| formula | symmetry | method | result |
|---|---|---|---|
| spinel ZnCo2S4 | - | ensemble Monte Carlo (on r²SCAN's valleys corrected by HSE06) | electron v_d (100 kV/cm) 0.51 10⁷ cm/s |
| Ga3SiCN3 | Pm | r2SCAN | mass density 5.41 g/cm^3; signed distance to the hull of all other phases (positive above) 186 meV/atom; atomization energy per atom 4.86 eV per atom |